compound, space group, case, experiment, theory, remark, result
trigonal RbMgCrF6, "P312, #149", "potassium dopant on a rubidium site, 25% K-doped", -, hybrid DFT (HSE06), -, calculated largest energy gap near the Fermi level 5.954 eV; calculated gap between the highest occupied and lowest unoccupied levels 5.954 eV; net spin magnetization integrated over the cell 12 Bohr magnetons; largest local spin magnetic moment μ_spin 2.585 Bohr magnetons
orthorhombic RbKAuP, "Amm2, #38", -, -, r2SCAN+D3(BJ)-ATM, -, calculated largest energy gap near the Fermi level 1.079 eV; calculated gap between the highest occupied and lowest unoccupied levels 1.079 eV
orthorhombic ordered In0.5Ga0.5Sb, "Pmn21, #31", -, "In0.5Ga0.5Sb (alloy, F-43m): band gap = 0.43 eV", hybrid DFT (HSE06), -, calculated largest energy gap near the Fermi level 0.403 eV; calculated gap between the highest occupied and lowest unoccupied levels 0.403 eV
zircon-type LuVO4, I41/amd, "Al substituting for V, 1 in 6", undoped LuVO4 (I41/amd): band gap = 3.8 eV (single crystal), DD-PBE0, -, calculated largest energy gap near the Fermi level 2.858 eV; calculated gap between the highest occupied and lowest unoccupied levels 0.000 eV; net spin magnetization integrated over the cell 2 Bohr magnetons; largest local spin magnetic moment μ_spin 0.396 Bohr magnetons
monoclinic ordered Ba0.5Sr0.5SnSe2, "P2/m, #10", -, -, hybrid DFT (HSE06), -, calculated largest energy gap near the Fermi level 1.577 eV; calculated gap between the highest occupied and lowest unoccupied levels 1.577 eV
cubic nickel germanate, "Fd-3m, #227", "tantalum dopant on a nickel site, sublattice concentration 1/8", -, DD-RSH-CAM, "doubtful: the moment doesn't fit the electron count, so bands are partly filled on this k-mesh", calculated largest energy gap near the Fermi level 0.434 eV; calculated gap between the highest occupied and lowest unoccupied levels 0.000 eV; net spin magnetization integrated over the cell 12.5 Bohr magnetons; largest local spin magnetic moment μ_spin 1.841 Bohr magnetons
hexagonal ordered ZnS0.75Se0.25, "P63mc, #186", "bismuth dopant on a selenium site, sublattice concentration 1/6", -, DFT (r2SCAN), "doubtful: the moment doesn't fit the electron count, so bands are partly filled on this k-mesh", calculated largest energy gap near the Fermi level 0.712 eV; calculated gap between the highest occupied and lowest unoccupied levels 0.000 eV
chalcopyrite CuAlS2, I-42d, "Ti substituting for Cu, 1 in 8", undoped CuAlS2 (I-42d): band gap = 3.6 eV (direct), hybrid DFT (HSE06), "doubtful: the moment doesn't fit the electron count, so bands are partly filled on this k-mesh", calculated largest energy gap near the Fermi level 1.766 eV; calculated gap between the highest occupied and lowest unoccupied levels 0.000 eV; net spin magnetization integrated over the cell 2.25 Bohr magnetons; largest local spin magnetic moment μ_spin 1.554 Bohr magnetons
rhombohedral CdRhF6, "R-3, #148", "neutral vacancy on the rhodium sublattice, cell size N_atoms = 32", -, DFT (r2SCAN), -, calculated largest energy gap near the Fermi level 1.719 eV; calculated gap between the highest occupied and lowest unoccupied levels 0.000 eV
monoclinic InGaSe3, "C2/m, #12", "neutral vacancy on the selenium sublattice (2-fold site), cell size N_atoms = 30", -, r2SCAN+D3(BJ), -, calculated largest energy gap near the Fermi level 0.684 eV; calculated gap between the highest occupied and lowest unoccupied levels 0.684 eV
rhombohedral Cd6S5Se, "R3, #146", "gallium dopant on a cadmium site (site 1 of 4), sublattice concentration 1/12", -, hybrid DFT (HSE06), -, calculated largest energy gap near the Fermi level 1.671 eV; calculated gap between the highest occupied and lowest unoccupied levels 0.000 eV
tetragonal mercuric selenide, "P42/mnm, #136", -, HgSe (F-43m): band gap = 0.0 eV (zero-gap material), TPSSh, doubtful, calculated largest energy gap near the Fermi level 0.334 eV; calculated gap between the highest occupied and lowest unoccupied levels 0.334 eV
orthorhombic tellurium dioxide, "P212121, #19", -, TeO2 (amorphous): optical gap = 3.44 eV, DFT (r2SCAN), -, calculated largest energy gap near the Fermi level 3.498 eV; calculated gap between the highest occupied and lowest unoccupied levels 3.498 eV
orthorhombic calcium hexafluorozirconate, "Cmme, #67", -, -, hybrid DFT (HSE06), -, calculated largest energy gap near the Fermi level 8.635 eV; calculated gap between the highest occupied and lowest unoccupied levels 8.635 eV
trigonal BaFeS2O8, "P-3, #147", "neutral vacancy on the sulfur sublattice, cell size N_atoms = 36", -, r2SCAN+rVV10, doubtful, calculated largest energy gap near the Fermi level 0.743 eV; calculated gap between the highest occupied and lowest unoccupied levels 0.277 eV
trigonal ordered Ga0.75Al0.25Te0.25Se0.75, "P3m1, #156", "neutral vacancy on the selenium sublattice (site 1 of 6), cell size N_atoms = 64", -, HSE06+D3(BJ), "doubtful: the cell, or its vacuum, may be too small for this result", calculated largest energy gap near the Fermi level 1.289 eV; calculated gap between the highest occupied and lowest unoccupied levels 1.289 eV
Ge5Se2Te3, Cm, -, -, WC, -, calculated largest energy gap near the Fermi level 0.424 eV; calculated gap between the highest occupied and lowest unoccupied levels 0.424 eV
orthorhombic Sc2S2Se, "Immm, #71", -, -, hybrid DFT (HSE06), -, calculated largest energy gap near the Fermi level 2.116 eV; calculated gap between the highest occupied and lowest unoccupied levels 2.116 eV
triclinic Rb4CuSi2O7, "P-1, #2", "neutral vacancy on the rubidium sublattice (11-fold site), cell size N_atoms = 28", -, WC, -, calculated largest energy gap near the Fermi level 2.131 eV; calculated gap between the highest occupied and lowest unoccupied levels 0.000 eV
trigonal Ga9TeSe5S3, "P3, #143", dopants on mutually distant sites, -, HSE06+D3, -, calculated largest energy gap near the Fermi level 1.757 eV; calculated gap between the highest occupied and lowest unoccupied levels 1.757 eV
hexagonal SrTa4O11, "P6322, #182", "tellurium dopant on a tantalum site (site 2 of 2), sublattice concentration 1/8", -, optB88-vdW, -, calculated largest energy gap near the Fermi level 1.292 eV; calculated gap between the highest occupied and lowest unoccupied levels 0.000 eV
cubic ordered Cd0.75Hg0.25S, "P-43m, #215", "aluminum dopant on a mercury site, sublattice concentration 1/4", -, hybrid DFT (HSE06), -, calculated largest energy gap near the Fermi level 1.667 eV; calculated gap between the highest occupied and lowest unoccupied levels 0.000 eV
triclinic ordered In0.875Ga0.125P0.375As0.625, "P1, #1", "neutral vacancy on the arsenic sublattice (site 3 of 5), cell size N_atoms = 32", -, hybrid DFT (HSE06), -, calculated largest energy gap near the Fermi level 0.625 eV; calculated gap between the highest occupied and lowest unoccupied levels 0.000 eV
orthorhombic Si4C3Ge, "Pmc21, #26", "neutral vacancy on the silicon sublattice (next to 3 C), cell size N_atoms = 32", -, r2SCAN+D3(BJ), -, calculated largest energy gap near the Fermi level 0.614 eV; calculated gap between the highest occupied and lowest unoccupied levels 0.000 eV